Computed values

[ωB97M-V//r2SCAN+rVV10] amorphous SiO₂ surface with 4.1 OH nm⁻², etch step (*O)2Si(OH)2 + HF(g) + H2O(g) → (*O)SiF(OH)2 + *OH + H2O(g) (HF breaking the Si-O back bond, with H2O as the proton's relay), starting geometry around one Si atom: Si-O bonds of 1.60, 1.63, 1.64 and 1.64 Å, in a cell of 1.45 nm² (remark: not checked against measurements; one patch of a glass that a learned potential made; one site of one small amorphous model; the surface is metastable, as it has a lower form): co-adsorption energy of both molecules before reaction (negative if bound) = -1.28 eV, reaction energy (from the separated reactants to the separated products) = -0.53 eV, reaction energy (from the separated reactants to the separated products, at the best site found) = -0.76 eV, reaction energy (from the separated reactants to the adsorbed products, before desorption) = -1.14 eV
[HSE06-D3(BJ)//r2SCAN+rVV10] non-crystalline Si₃N₄ with surface concentrations [NH₂] = 4.3 nm⁻² and [NH] = 4.3 nm⁻², etch step (*N)2(*NH)Si(NH2) + HF(g) + NH3(g) → (*N)(*NH)SiF(NH2) + *NH + NH3(g) (HF breaking the Si-N back bond (to *N), with NH3 as the proton's relay), Si site, reactant r(Si-N) = 1.71, 1.71, 1.81, 1.85 Å, rupture of the 1.81 Å bond, A_cell = 1.16 nm² (remark: not checked against measurements; a proton is already shared or passed in the adsorbed state; one patch of a glass that a learned potential made; one site of one small amorphous model; the surface is metastable, as it has a lower form): co-adsorption energy of both molecules before reaction (negative if bound) = -1.60 eV